First-principles data

Cd3Cl4F2H12I6O3(001) surface in Cm by r²SCAN → semilocal IP 6.41 eV, semi-local DFT electron affinity (EA) 3.82 eV
barium bismuth sulfide (BaBi2S4) in R-3m by r2SCAN+rVV10 → magnetization M 0.00 μB/atom
lanthanum chromium oxide (La2CrO6) in C2/c, element: O by r2SCAN+U → surface oxygen vacancy formation energy 2.15 eV
iron ruthenium iridium germanide (FeRuIrGe) in P4/nmm, (001)-oriented surface by r²SCAN → surface energy γ 1.37 J m⁻²
lanthanum niobium oxide (LaNb3O9) in Pmma by GGA-PBEsol → magnetization M 0.00 μB/atom
C3F4(001) surface in Pbcn by r2SCAN+rVV10 → surface energy γ 0.12 J m⁻²
cesium scandium nitride (CsSc16N16) in Cmmm by r²SCAN → shear modulus G 41 GPa, elastic modulus 104 GPa
ScTaO4 in I-4m2 by HSE → computed band gap 4.26 eV